Simulation summary

* Ra3Sr3S2O4 (P-1): WC (remark: doubtful: it includes the strain energy of another functional's geometry) alloy formation enthalpy from the R-3m parent compounds RaSrS2 and RaSrO2 97.56 meV/atom
* Ra3Sr3SO5 (Cm): DFT (LDA) (remark: doubtful: it includes the strain energy of another functional's geometry) alloy formation enthalpy from the R-3m parent compounds RaSrS2 and RaSrO2 53.63 meV/atom